r2SCAN+rVV10 run on Sc (0001) in contact with CaF2 (111) finished: interfacial distance = 2.04 angstrom
r2SCAN+rVV10 run on phosphorene on MoSi2N4 finished: interface binding energy = 19.1 meV/Å^2, interlayer distance = 3.46 angstrom, interface dipole Δ = 0.158 eV
r2SCAN+rVV10 with HSE06 band edges run on rhombohedral InSe (0001)/BeSe (110) interface finished: valence band discontinuity ΔEv (positive if higher in InSe) = 0.673 eV, conduction band discontinuity ΔEc (positive if higher in InSe) = -1.54 eV
r2SCAN meta-GGA run on δ-HfN finished: formation energy per atom = -1.9 eV per atom [expt.: formation enthalpy = -369.4 kJ/mol (NaCl type)]
r2SCAN meta-GGA run on Zr3GeO8 [I-42m] finished: energy liberated by reaction with solid Al = 4.10 eV per Al atom, first-step aluminum uptake by weight of starting material = 7.6 %
r2SCAN+rVV10 with HSE06 band edges run on YOF (0001)/AlGa3N4 (010) [wurtzite (11-20)] interface finished: valence band discontinuity ΔEv (positive if higher in YOF) = -1.96 eV, conduction band discontinuity ΔEc (positive if higher in YOF) = 0.967 eV
r2SCAN+rVV10 with HSE06 band edges run on Nb3Sn (100)/Y2Ti2O7 (100) Schottky contact (remark: this method failed a lab check: a barrier's change between two metals on one substrate) finished: electron injection barrier = 0.492 eV, hole injection barrier = 4.01 eV
r2SCAN+rVV10 run on Pm-3m CoAl(110) on Fd-3m Mg2GeO4(110) (remark: this method failed a lab check: work of separation) finished: W_sep = 1.99 J m-2